Computed values

nickel dioxide (NiO2) (#58) by r2SCAN+U+rVV10 → formation enthalpy -0.59 eV per atom
K3Ba4Mn12Ga4As16 (#164), double counting: fixed, bands: r2scan, kelvin: 600 by r2SCAN+DMFT at 600 K with a fixed double counting → relative change in ρ at one-tenth of the assumed scattering rate 9 %, paramagnetic-state power factor at 600 K from dynamical mean-field theory 4.9 μW/(cm K²), paramagnetic DMFT electronic thermal conductivity at 600 K 0.7 W/m-K
HfGe (Cmcm) by r²SCAN → spin polarization P of the electric current (P < 0 for minority spin) 0.00 %, minimum plasma frequency over all directions 3.39 eV, maximum plasma frequency over all directions 4.07 eV, ρλ 21.3 10⁻¹⁶ Ω m², ρλ along the best axis 19.1 10⁻¹⁶ Ω m², product of bulk resistivity and mean free path along the least favourable axis 27.0 10⁻¹⁶ Ω m²
Zn2Mn2GeO8 (#12) by HSE06 → computed min. direct gap 2.83 eV
RbAg3Au2 (#191) by r²SCAN → room-temperature resistivity 8.7 micro-ohm cm
Ti2MoZn (#225), spin-orbit: if heavy by anisotropic Eliashberg theory in r2SCAN → Tc (anisotropic Eliashberg, r2SCAN, any SOC correction included) 8.0 K
Ca6FeN5(011) surface (#57) by r²SCAN → surface energy 1.03 J m⁻²
CsCd2AlTe4 (#152) by r²SCAN → formation enthalpy -0.74 eV per atom
magnesium indium telluride (MgIn2Te4) (#82), wavelength: 430, thickness: 400, diameter: 20, bias: 0.8, gap: G0W0, bands: semilocal by G₀W₀@r2SCAN, with r2SCAN's spin-orbit correction → computed photodiode band gap 2.10 eV
Hf2Ta2C2AsP (#187) by r²SCAN → elastic shear modulus 149 GPa, Young's modulus 364 GPa
Mg2IrTcO6 (P1) by r²SCAN → largest atom-resolved magnetic moment 1.24 μ_B, magnetization 0.22 T, energy gain of the FM state over the most stable alternative spin configuration 2 meV per magnetic atom
Sc4SbSeI4 (#10) by r²SCAN → net magnetic moment μ 0.00 Bohr magnetons per atom